## hydroxylated m-HfO2(-111) (2.3 terminal OH/nm², 2.3 bridging OH/nm²), reaction O-H* + MoO2Cl2 → O-MoO2Cl* + HCl at a full inhibitor layer of (dimethylamino)trimethylsilane (bound by SiMe3(NMe2) + H* → SiC3H9* + C2H7N; 3.1 per nm²), less one molecule per cell,, 1.31 nm² supercell
r2SCAN+rVV10 results
remark: not checked against measurements; a lower path may exist; the reference layer relaxed to a lower form; the top may be a constrained point on the way into the layer
transition-state energy referenced to the reactants at infinite separation: -0.20 eV
ΔETS, inhibited minus uninhibited surface, each at its best site: 1.80 eV

## bare TiN(100), reaction Ru(cymene)(chd) → Ru(chd)* + cymene* (Ru(cymene)(chd) = (1,3-cyclohexadiene)(p-cymene)ruthenium) at a full inhibitor layer of butanethiol (bound by BuSH → C4H9S* + ½ H2; 5.6 per nm²), less one molecule per cell,, 1.78 nm² cell, gas at 10 Pa
transition-state theory on rev-vdW-DF2//r2SCAN+rVV10 results
remark: not checked against measurements; a surface atom is drawn up, over an unknown barrier; from a constrained structure, not a true saddle; its electronic state is in doubt; the reference layer relaxed to a lower form; with estimated vibrations
common logarithm of the forward reaction rate coefficient (per second, from the adsorbed state) at 250 °C: -55.5

## clean (10-10) surface of ruthenium, reaction MoO2Cl2 → MoO2Cl* + Cl* at a full inhibitor layer of (dimethylamino)trimethylsilane (bound by SiMe3(NMe2) → SiC5H14N* + ½ H2; 2.2 per nm²), less one molecule per cell,, 0.92 nm² supercell
optB88-vdW//r2SCAN+rVV10 results
remark: not checked against measurements; its electronic state is in doubt; r2SCAN+rVV10's magnetism here may be an artefact
transition-state energy referenced to the reactants at infinite separation: -3.76 eV
adsorbed-product state energy with respect to the isolated reactants: -4.16 eV

## clean (110) surface of tungsten, reaction Hf(NMe2)4 → C8H23HfN4* + H* (by C-H scission; Hf(NMe2)4 = tetrakis(dimethylamido)hafnium) at a full inhibitor layer of (dimethylamino)dimethyl(octyl)silane (bound by SiMe2(nOct)(NMe2) → SiC11H26N* + CH3*; 1.3 per nm²), less one molecule per cell,, 1.48 nm² slab cell, gas phase at 10 Pa
transition-state theory on rev-vdW-DF2//r2SCAN+rVV10 results
remark: not checked against measurements; with estimated vibrations
Arrhenius activation energy of the surface reaction starting from the adsorbed state at 250 °C: 0.36 eV
common logarithm of the forward reaction rate coefficient (per second, from the adsorbed state) at 250 °C: 5.1
common logarithm of the rate coefficient for the reverse process (per second) at 250 °C: -6.6
log10 of the reaction probability at 250 °C: -5.5